First-principles data

We ran r2SCAN+D3(BJ) on a sheet of CuSO4 (P21/m) (1 layer) (remark: not the ground state) and found that its ionisation energy is 7.73 eV.

We ran DFT-r2SCAN on pirquitasite (Ag2ZnSnS4) (I-4) and found that its calculated widest gap in the density of states around E_F is 0.956 eV and its calculated electronic gap between occupied and empty levels is 0.956 eV.

We ran r2SCAN+rVV10 on Ti2Ru3Ni2Al3 (C2/m) and found that its electronic DOS in a window of about ±0.2 eV centered on the Fermi energy is 0.531 states/eV per atom.

We ran HISS on WRu3CoSi5 (P4mm) and found that its electronic DOS in a window of about ±0.4 eV centered on the Fermi energy is 0.320 states/eV per atom.

We ran DFT-r2SCAN on the (001) surface plane of ReAl12 (Im-3) (t_film = 3.7 Å) and found that its electronic DOS in a window of about ±0.2 eV centered on the Fermi energy is 0.529 states/eV per atom.

When a neutral Pt-on-Zr antisite in MgZrPtPd (F-43m) (32-atom cell, from the pure elements) is calculated with OFR2 (remark: doubtful: it includes the strain energy of another functional's geometry), the formation enthalpy is 1.46 eV.

We ran LDA+U on a neutral indium vacancy defect (VIn) in Mg2CuInSe4 (Cm) (supercell of 32 atoms) (remark: doubtful: the moment doesn't fit the electron count, so bands are partly filled on this k-mesh) and found that its net spin magnetization integrated over the cell is 0.643 Bohr magnetons and its maximum local spin moment is 0.084 Bohr magnetons.

We ran DFT-r2SCAN on a neutral hafnium-on-zinc antisite (HfZn) in Hf4Ir3Zn (I4/mmm) (supercell of 32 atoms) and found that its electronic DOS in a window of about ±0.4 eV centered on the Fermi energy is 0.622 states/eV per atom.

We ran MS-PBEl on the (110) surface plane of GaTaO4 (C2/m) (t_film = 10.8 Å) (remark: doubtful: it includes the strain energy of another functional's geometry) and found that its E_surf is 0.64 J/m².

We ran PET-OMat-S (machine-learned potential) on PuAl4 (Imma) (remark: not the ground state) and found that its volume is 18.7 Å³ per atom.

When LaNiP (P63/mmc) is calculated with BEEF-vdW, the electronic DOS in a window of about ±0.4 eV centered on the Fermi energy is 0.543 states/eV per atom.

When a neutral aluminum vacancy defect (VAl) in Ba4Au3Al (Pmm2) (pure-element reservoirs, 32-atom supercell) is calculated with DFT-HSE06 (remark: doubtful: it includes the strain energy of another functional's geometry), the formation enthalpy is 0.27 eV.

When a sheet of GeGaSbSe (P3m1) (1 layer) is calculated with HSE06+D3, the average electron effective mass is 0.17 m0.

We ran DFT-r2SCAN on yttrium incorporated on the strontium sublattice (YSr) in Sr2Cu3InSn4 (C222) (substituted fraction x = 1/6) and found that its unit cell dimension a is 6.310 Å, its unit-cell edge length b is 6.321 Å, its cell parameter along the c axis is 11.62 Å, its average distance from the dopant site to its 16 nearest neighbors is 3.509 Å and its relative change in mean atomic volume is -1.431 %.

When the (010) surface of BiIn3S6 (P21/m) (5.8 Å film) is calculated with HISS+SOC (remark: doubtful: it includes the strain energy of another functional's geometry), the E_surf is 0.61 J/m².

When IrNiO4 (I41md) is calculated with HSE12, the calculated band gap is 0.00 eV.

When the (001) surface plane of Hf2Mo2C3 (C2/m) (t_film = 5.2 Å) is calculated with PBEsol+DMFT, the highest long-lived on-site d-electron moment in the paramagnetic (PM) phase is 0.149 Bohr magnetons, the maximum short-time (τ = 0) d-shell moment is 1.750 Bohr magnetons and the m*/m_band is 1.073.

When a neutral phosphorus vacancy defect (VP) (site 3 of 3) in GaAlNP (Cm) (pure-element reservoirs, 36-atom supercell) is calculated with DFT-PBEsol, the formation enthalpy is 2.51 eV.

When a neutral Te interstitial in Mo4S7Te (Cm) (24-atom cell) is calculated with r2SCAN+D3(BJ) (remark: doubtful: the cells may differ in a second way, such as a distortion that only some of them made, so their differences needn't come from the stated change), the calculated electronic gap between occupied and empty levels is 0.000 eV.

When CoNiAl (I41md) is calculated with PBEsol+DMFT, the highest long-lived on-site d-electron moment in the paramagnetic (PM) phase is 0.741 Bohr magnetons and the maximum short-time (τ = 0) d-shell moment is 1.520 Bohr magnetons.

We ran DFT-r2SCAN on ZnO (R3m) and found that its unit cell dimension a is 3.226 Å and its cell parameter along the c axis is 31.42 Å.

When phosphorus incorporated on the arsenic sublattice (PAs) in Pd7InSb2As2 (C2/m) (substituted fraction x = 1/8) is calculated with DFT-r2SCAN, the energy of substitution is -0.23 eV.

We ran BEEF-vdW on RhNbO4 (P2/c) and found that its directionally averaged hole effective mass (harmonic mean) is 1.587 m0.

We ran DFT-HSE06 on rhenium incorporated on the germanium sublattice (ReGe) in thortveitite-type Sc2Ge2O7 (C2/m) (substituted fraction x = 1/6) (remark: doubtful: two programs disagree under PBEsol) and found that its energy of substitution is 3.18 eV.